rev-vdW-DF2//r2SCAN+rVV10 gives the reaction O-[C4H12NSi]* + MoCl5 → O-MoCl4* + [C4H12NSi]Cl at a full inhibitor layer of bis(dimethylamino)dimethylsilane (bound by SiMe2(NMe2)2 + H* → SiC4H12N* + C2H7N; 1.7 per nm²), less one molecule per cell, on amorphous HfO2 with 6.7 OH per nm² (1.19 nm² cell) (remark: not checked against measurements; its electronic state is in doubt; one patch of a glass that a learned potential made) an activation barrier from the adsorbed state of 0.75 eV. optB88-vdW//r2SCAN+rVV10 predicts that the reaction Mo(PhEt)2 → Mo(PhEt)* + PhEt (Mo(PhEt)2 = bis(ethylbenzene)molybdenum) on TiN(111) + 1 ML O (next-layer N sites) + 1/3 ML H (on O) (1.62 nm² cell) (remark: r2SCAN+rVV10 missed its lab check on barriers; from a constrained structure, not a true saddle; its electronic state is in doubt) has an activation barrier from the adsorbed state of 2.97 eV and a ΔE‡ relative to the separated reactants of 1.46 eV. r2SCAN+rVV10 gives the reaction Mo(C6H6)(C6H6·H)* + H2 → Mo(C6H6·H)(H2)* + C6H6 (with the co-reactant's H-H bond parted) on methylated amorphous SiO2 (a model of SiOCH), with 2.8 Si-CH3 and 1.4 OH per nm², carrying the product of O-H* + Mo(C6H6)2 → O-Mo(C6H6)(C6H6·H)* (1.45 nm² cell) (remark: not checked against measurements; a lower path may exist; one patch of a glass that a learned potential made; the slab may have a lower form) an activation barrier from the adsorbed state of 0.78 eV and a ΔE‡ relative to the separated reactants of 0.72 eV.